Compound  Space group  System  experiment  Method  Result
WC-type molybdenum phosphide  -  -  a = 3.23 Å (hP2), density = 7.34 g/cm³  GGA-PBEsol  cell parameter a 3.210 Å; unit-cell parameter c 3.175 Å; density ρ 7.441 g/cm³; ⟨d$_{NN}$⟩ 2.440 Å; minimum distance from Mo to any other atom 2.440 Å
MgZn3O4  P3m1  -2.4% biaxial strain in the (0001) plane  -  GGA-PBEsol  cell parameter a 3.173 Å; unit-cell parameter c 10.62 Å; density ρ 5.102 g/cm³; ⟨d$_{NN}$⟩ 1.957 Å; shortest Mg–X distance (X in the first shell) 1.941 Å; longest Mg bond length in the first coordination shell 1.970 Å